We ran r2SCAN+rVV10 on Ba3Zn2P4 (space group C2/m, #12) (at 300 K) and found that its phonon frequency below which 50% of the heat is carried for a grain size of 100 nm is 51 cm^-1 and its phonon frequency below which 90% of the heat is carried for a grain size of 100 nm is 128 cm^-1.